formula; symmetry; case; functional; result
monoclinic Al₃₉HfN₄₀; Cm; (010) slab; r2SCAN meta-GGA; valence band maximum below the vacuum level 3.36 eV
monoclinic In₂Ga₃AlAs₆; P2₁; -; r²SCAN+rVV10; "theoretical density 5.22 g cm⁻³; decomposition energy ΔEd (compound minus competing phases) 14 meV atom⁻¹; crystal binding energy relative to isolated atoms 3.47 eV/atom"